Computed values

Formula	Case	Method	Remark	Lower estimate of log10 of the relative uptake rate, Mo(110) vs. TiO2, at T = 250 °C	Lower estimate of log10 of the relative uptake rate, Mo(110) vs. TiO2, at T = 350 °C	Maximum log10 ratio of uptake rates, Mo(110) over TiO2, at 250 °C (upper bound)	Maximum log10 ratio of uptake rates, Mo(110) over TiO2, at 350 °C (upper bound)
pristine Mo(110) compared to a-TiO2 with a surface OH density of 4.1 per nm²	initial uptake of bis(ethylbenzene)molybdenum with no inhibitor, 10 Pa precursor partial pressure	transition-state theory on optB88-vdW//r2SCAN+rVV10 (no better than guessing on published processes)	r2SCAN+rVV10 missed its lab check on sticking probabilities; first steps on ideal surfaces, not a film's selectivity; one patch of a glass that a learned potential made; the limits are for a further step that takes 1 s or no time; this approach missed its lab check on selectivity; uptake on Mo(110) may be too high; uptake on TiO2 may be too low	0.0	0.0	4.6	7.0